First-principles data

Compound & Space group & Case & Theory & Computed band gap [eV] & measured \\
\hline
AuPt & P4/nmm & superlattice, 4/4 stacking & LDA & 0.00 & Au0.5Pt0.5 (alloy): band gap 0 eV (metallic, no gap) \\
Ga$_{4}$InP$_{4}$Sb & Cm & - & evGW0@r2SCAN & 1.64 & - \\
Lu$_{4}$PbBaO$_{8}$ & Amm2 & (001) in-plane biaxial strain of -1.5% & DD-PBE0+SOC & 4.41 & - \\
Mn$_{4}$S$_{3}$Te & Cm & keeping the Cd$_{4}$S$_{3}$Te lattice & HSE06 & 1.31 & - \\
Al$_{2}$Cd$_{2}$Se$_{5}$ & P$\bar{3}$m1 & - & TM & 0.82 & - \\
Na$_{2}$K$_{3}$RbAs$_{2}$ & P3m1 & uniaxially strained by -1% along [11$\bar{2}$0] & HSE06 & 0.68 & - \\
TaSe$_{2}$ (tantalum(IV) selenide) & R$\bar{3}$m & +3% (0001) biaxial strain, out-of-plane dimension fixed & optB88-vdW & 0.00 & unstrained TaSe2 (2H, P63/mmc): band gap 0 eV (a metal, no gap) \\
Al$_{2}$Ga$_{2}$InN$_{5}$ & I$\bar{4}$m2 & - & HSE12s & 2.81 & - \\
Pt5In & P-62m & - & HSEsol & 0.00 & - \\
cubic double perovskite strontium aluminum niobate & - & (001) in-plane biaxial strain of +2% & HSE06 & 4.47 & - \\
ZrHgCu$_{2}$Se$_{2}$Te$_{2}$ & Fmm2 & - & HSE06 & 0.98 & - \\
InNi$_{2}$Ba$_{2}$ & R$\bar{3}$m & - & HSEsol & 0.00 & - \\